Simulation summary

TaRuIrRh in #47; PET-OMat-S (machine-learned potential); bulk modulus 275 GPa
NbRuIrCu in Pmmm; mBEEF; density of states within about 0.2 eV of the Fermi level 0.855 states/eV per atom; mean Fermi velocity 2.925 10⁵ m/s
BaGe2 in #141, on the lattice of BaSi2; r²SCAN; resistivity from phonons at 300 K (in the basal plane) 68.26 μΩ cm; resistivity from phonons at 300 K (along c) 131.6 μΩ cm; electron-phonon coupling constant λ 0.651; electrons' mean free path at 300 K 3.973 nm
ZrGa2Ge in #123; HSE06 (remark: without LO-TO splitting); highest zone-center phonon 219 cm-1